{"compound": "Fe₅Zr", "space_group": "#216", "method": "MACE-MPA-0 (machine-learned potential)", "Poisson's ratio (Hill average)": 0.318, "longitudinal speed of sound in a polycrystal [km/s]": 5.769, "transverse speed of sound in a polycrystal [km/s]": 2.980, "elastic Debye temperature [K]": 416.9}
{"compound": "MoO₆RbTe", "space_group": "#149", "system": "-0.5% uniaxial strain along [0001]", "method": "DFT-r2SCAN", "lattice constant a [Å]": 5.332, "lattice constant c [Å]": 6.151, "density [g/cm³]": 4.441, "mean distance to the nearest neighbour [Å]": 2.061, "shortest distance from O to its first shell of neighbours [Å]": 1.948, "longest distance from O to its first shell of neighbours [Å]": 1.976}